First-principles data

| Crystal | Method | Remark | Result |
|---|---|---|---|
| gas-phase reaction SiH3(OEt) → SiH2(OEt) + H | a collision-limit estimate on ωB97M-V//PBE0-D3(BJ) | not checked against measurements | log10 of an upper bound on the high-pressure rate constant in s⁻¹ at 200 °C -25.9; log10 of an upper bound on the high-pressure rate constant in s⁻¹ at 300 °C -18.3; log10 of an upper bound on the high-pressure rate constant in s⁻¹ at 400 °C -13.0 |
| the gas-phase reaction BMe3(NH2Me) → BMe3 + MeNH2 | a collision-limit estimate on r2SCAN-D4//PBE0-D3(BJ) | not checked against measurements; at the collision or kT/h limit | log10 of an upper bound on the high-pressure rate constant in s⁻¹ at 400 °C 13.1 |